DFT results

The band of the Zr-O stretch of O bonded to Hf and Zr (mixed with the Hf-O stretch of O bonded to Hf and Zr; one mode per cell) at the reacting site after the step Hf-O-H* + ZrCl4 → Hf-O-ZrCl3* + HCl (earlier: HfCl4 binds at O-H and loses Cl as HCl, then H2O replaces the grafted group's Cl with OH, releasing HCl (three times)) on α-cristobalite SiO₂(101) surface with 4.9 single silanol groups per nm² (simulation cell of 1.6 nm²) was studied in GGA-PBEsol (remark: not checked against measurements; the product may have lower forms; less sure, as it couples to atoms that were held; rough, from few k-points), where its IR intensity per cell summed over both in-plane directions equals 47 km/mol. Within r2SCAN+rVV10, the band of the antisymmetric Si-N stretch of NH bonded to two Si (the lower in wavenumber of 2 such; one mode per cell) at the reacting site after the step N-H* + Si(nPr)Cl3 → N-Si(nPr)Cl2* + HCl on β-Si3N4(0001) with 6.0 NH2 and 6.0 NH per nm² (1.5 nm² cell) (remark: not checked against measurements; the product may have lower forms; less sure, as it couples to atoms that were held) is found to have an out-of-plane IR intensity per cell of 1.5 km/mol.